DFT results

Q: What does optB86b-vdW give for NaTl [P63/mmc, #194]?
A: The total magnetic moment per atom is 0.0 μB per atom.

Q: What does r²SCAN+rVV10 give for Pb6GeO8 [F-43m, #216]?
A: The total magnetic moment per atom is 0.0 μB per atom.

Task: estimate the r²SCAN+rVV10 result for Cu3Ag4 [I4/mmm].
Answer: total magnetic moment per atom 0.0 μB per atom

Task: estimate the r²SCAN+rVV10 result for Nb3MoSe8 [R3m, #160].
Answer: total magnetic moment per atom 0.0 μB per atom

Task: estimate the r²SCAN+rVV10 result for BiSnSe2Br [C2/m, #12].
Answer: total magnetic moment per atom 0.0 μB per atom

Task: estimate the r²SCAN+rVV10 result for CsYZnS3 [Cmcm].
Answer: total magnetic moment per atom 0.0 μB per atom

Task: estimate the r²SCAN result for rooseveltite (BiAsO4).
Answer: total magnetic moment per atom 0.0 μB per atom

Task: estimate the r²SCAN result for CaLaPd2In4 [Amm2].
Answer: total magnetic moment per atom 0.0 μB per atom

Q: What does r²SCAN+rVV10 give for CrI2Cl [C2/m, #12] (remark: the magnetic order is undecided)?
A: The total magnetic moment per atom is 0.8 μB per atom.

Q: What does r²SCAN give for orthorhombic Ca2Si?
A: The total magnetic moment per atom is 0.0 μB per atom.

Task: estimate the r²SCAN result for BaRu2O6 [P-31m].
Answer: total magnetic moment per atom 0.0 μB per atom

Q: What does r²SCAN+rVV10 give for BaPb3O4 [P-3m1]?
A: The total magnetic moment per atom is 0.0 μB per atom.